1. SiNH7 in R3m, no. 160: HSE06 theoretical band-gap energy 6.3 eV
2. WNa3O3F3 in R3, no. 146: r2SCAN+rVV10 theoretical band-gap energy 5.0 eV